Simulation summary

Ba-site co-substituted BaZrO3 perovskite (1 Bi + 1 Li, 8-f.u. cell), most favorable arrangement found, cell and ions relaxed, space group P4mm, referred to pseudo-cubic axes a ≤ b ≤ c / PBEsol on r2SCAN+rVV10 geometries (remark: not checked against measurements) / ⟨Z*aa⟩ of O -2.87 e / mean oxygen dynamical effective charge along the b axis -2.87 e / site-averaged BEC of O along c -2.83 e
HfO2 [Pca21], N on O's site next to Si on Hf's site, charge +1, at a 3-fold site of O, C1 symmetry, local vibrational mode: the 3rd highest of 3 / DFT-r2SCAN (remark: its lab check passed, but had no case like this; may lie within the host's longitudinal optical band) / harmonic vibrational frequency 829 cm^-1 / harmonic LVM frequency ω with ³⁰Si instead of ²⁸Si as the defect Si atom 825 cm^-1 / harmonic wavenumber after ¹⁴N → ¹⁵N isotopic substitution at the defect N atom 823 cm^-1 / ω_harm (¹⁶O→¹⁸O, one O at 1.67 Å from defect Si) 809 cm^-1
4H-SiC, complex formed by a vanadium substitutional on Si and a F substitutional on C, 4H polytype, charge 0, spin 1, on the hexagonal site of Si and the quasi-cubic site of C, about Cs symmetry, nucleus: Si with 4 C at 1.85 to 1.91 Å, 3.07 Å from the atom with the most spin, mean of 2 alike / r2SCAN on HSE06 geometries / spin density integrated over the atom's Voronoi cell 0.011 electrons
MgO, Na_Mg–Li_Mg pair, charge -1, spin 1/2, about Cs symmetry, nucleus: Na with 6 O at 2.20 to 2.26 Å, part of the defect, 2.26 Å from the atom with the most spin / PBEsol on HSE06 geometries (remark: HSE06, which gave the structure, may spread the hole too far; the isotropic part lacks core polarization) / ²³Na isotropic hyperfine coupling constant -5.57 MHz / axial component (A∥ − A_iso)/2 of the sodium-23 hyperfine tensor 1.51 MHz
diamond cubic Si [Fd-3m], Au on Si's site next to Bi on Si's site, net spin 0 μB at charge 0 and 1 μB at charge -1 / DD-r2SCAN (remark: the spin is unsure; such barriers missed their lab check, and real ones can be far lower) / classical e⁻ capture barrier (CCD curve crossing, q_initial = 0) 0.39 eV / Marcus barrier height for electron trapping at the defect with charge 0 0.31 eV / Marcus-theory energy barrier to hole capture, initial charge -1 0.84 eV
bilayer of boron phosphide on MoSSe (Se-Mo-S from the bottom) with its upper layer shifted 7/12 of the cell's long diagonal from AbA Ab stacking, sites lettered from the bottom, anions in capitals, strained to a common lattice, AbA Bc is at 1/3 / r2SCAN+rVV10 (remark: not checked against measurements) / energy referenced to the AbA Bc stacking configuration 32.39 meV per unit cell / perpendicular distance between facing atomic planes of neighbouring layers 3.578 Å / electrostatic potential of the top vacuum region relative to the bottom one -564.4 mV
GaN(0001) at θ(Cl) = 0.75 ML with respect to top-layer Ga, reaction Ga* + Cl* + NH3(g) → Ga(NH2)* + HCl(g) at a top Ga atom (originally bonded to 3 N and 2 Cl), in-plane supercell area: 1.05 nm2 / r2SCAN+rVV10 (remark: not checked against measurements; the polar slab has an unscreened field) / ligand uptake energy (negative = exothermic) 0.15 eV
(111)-oriented bixbyite Y2O3 with a clean surface, ligand transfer O* + PCl3 → O-PCl2* + Cl*, which hands Cl to a top Y atom (originally bonded to 5 O), in-plane supercell area: 1.94 nm2 / r2SCAN+rVV10 (remark: not checked against measurements; a barrierless path may exist; a lower path may exist; the ligand ends on another atom) / barrier height measured from the adsorbed state 0.14 eV / energy of the transition state relative to the isolated reactants -0.89 eV / activation barrier in the reverse direction 2.81 eV / overall activation barrier (maximum energy increase from any state to a subsequent one) 0.14 eV
clean Ir(111), ordered monolayer of the phosphonic acid C6H7O3P (R-PO(OH)2 → RPO3H* + ½ H2, R = phenyl), coverage 4.49 molecules nm⁻², 2 per surface cell / optB88-vdW on rev-vdW-DF2 geometries (remark: not checked against measurements; noisy by about 0.05 eV) / substrate work function before coating 5.77 eV
bare SnO2(110) in the rutile structure, ordered monolayer of the carboxylic acid C19H38O2 (R-COOH → RCOO* + H*, R = octadecyl, H* on a surface anion) / rev-vdW-DF2 (remark: not checked against measurements; sensitive to the slab's thickness; a small difference, which magnifies errors) / ΔE per added molecule (2.33 → 3.11 molecules/nm², ΔE < 0 favorable) -3.4 eV
wz-GaN:Mg,Ge with 8.33% Mg and 8.33% Ge as percentages of all cation sites, zero pressure, single Ga40Mg4Ge4N48 SQS realization, uniform (no nucleation or domain walls) switching through the layered hexagonal structure / DFT-r2SCAN (remark: not checked against measurements) / polarization switching barrier 441.9 meV per formula unit / E_reversed − E_initial (dopants fixed in place) 2.0 meV per formula unit / spontaneous polarization Ps (half the switched charge along c) 132.7 μC cm⁻²
heavily doped β-Ga2O3 (C2/m) in which Y occupies 1.67% of the Ga positions (N_Y = 6.3×10²⁰ cm⁻³), r2SCAN cell dimensions of the dopant-free crystal, periodic neutral dopants on 6-coordinate sites with O ligands, spin-orbit effects excluded / LAK on r2SCAN geometries (remark: not checked against measurements) / ratio of doped to pristine conduction band velocity where EF would lie with one electron per dopant, corrected for the array's zone folding 0.99 / retained spectral weight (unfolded conduction band, at the level for 1 electron/dopant) 97 % / Y character of the conduction band at the Fermi level corresponding to one electron per dopant 0.3 % / percentage contribution of the replaced atom to the undoped conduction band, at the level it would fill to if each dopant gave one electron 0.9 %
O vacancy near the interface of a-SiO2 on ML MoS2, 8.0 Å into the amorphous SiO2 from interface 1, total charge 0, reaction: Si-Si + a free H atom → Si• + H-Si, or a bridge of H / r2SCAN+rVV10 (remark: one path at one site in one model; may include a change elsewhere in the stack; not checked against measurements) / transition-state energy referenced to the bare neutral site and an isolated H atom -0.07 eV / final-state energy vs. neutral site plus a gas-phase H atom -1.69 eV
adlayer of dmap on Al-terminated Ni2Al3(10-11), 1.93 nm² cell, dmap: 1-dimethylamino-2-propoxide / optB88-vdW//rev-vdW-DF2 (remark: not checked against measurements) / coverage-dependent average formation energy per adsorbate, θ = 0.5 nm⁻², relative to CH4, H2O, NH3 and H2 in the gas phase 1.71 eV / coverage-dependent average formation energy per adsorbate, θ = 1.0 nm⁻², relative to CH4, H2O, NH3 and H2 in the gas phase 1.76 eV / coverage-dependent average formation energy per adsorbate, θ = 1.6 nm⁻², relative to CH4, H2O, NH3 and H2 in the gas phase 1.78 eV / coverage-dependent average formation energy per adsorbate, θ = 2.1 nm⁻², relative to CH4, H2O, NH3 and H2 in the gas phase 1.79 eV / coverage-dependent average formation energy per adsorbate, θ = 2.6 nm⁻², relative to CH4, H2O, NH3 and H2 in the gas phase 2.05 eV / coverage-dependent average formation energy per adsorbate, θ = 4.1 nm⁻², relative to CH4, H2O, NH3 and H2 in the gas phase 2.56 eV
diffusion of the pair of substitutional S and a vacancy on Cu sites along the coincidence interface of Al-terminated θ-CuAl2(001) with TiN(001), 1:4 heterointerface supercell, azimuthal angle 0°, misfit strain of 0.3% and 0.3% accommodated in TiN / DFT-r2SCAN (remark: this method missed its lab check; an idealized interface; a path might leave an antisite behind; a lower path may exist) / migration barrier Em, [010] direction 1.67 eV / migration barrier Em, [-100] direction 1.67 eV
SiO2/4H-SiC structure (polar faces) after nitridation, Si atom (bonded to 4 O at 1.60 to 1.75 Å; 2.5 Å from the defect's centre; 4.6 Å into the amorphous SiO2 from the interface at the Si face (0001) of 4H-SiC) at an O vacancy (charge +2; 5.4 Å into the amorphous SiO2 from the interface at the C face (000-1) of 4H-SiC) in a stack / PBEsol ΔSCF on HSE06 geometries (remark: atoms' shifts narrowly missed their lab check; one small model of the interface; not converged with the cell's size; the frozen core made Si's shifts 12% too large in test molecules; includes this model's interface dipole) / ΔBE(Si 2p) vs. the interior average of defect-free 4H-SiC 4.05 eV / initial-state contribution to the Si 2p core-level shift relative to the mean line position inside defect-free 4H-SiC 2.73 eV / final-state contribution to the Si 2p core-level shift relative to the mean line inside defect-free 4H-SiC 1.32 eV